Simulation summary

GaAlS3 (P-3m1) (no spin) was studied in r2SCAN+rVV10, where its density equals 3.21 g/cm³ and its cohesive energy equals 4.22 eV/atom.
Within r2SCANh, BaCd18Zn17Se36 (I-42m, tetragonal) is found to have a volume of 26 Å³ per atom.